Calculated properties

Task: estimate the HSEsol result for Al$_{3}$CuIrNi in No. 99.
Answer: V/N 12.5 Å³/atom

Q: What does MS1 give for RhScSi in No. 189?
A: The density of states within about 0.2 eV of the Fermi energy is 0.318 states/eV per atom.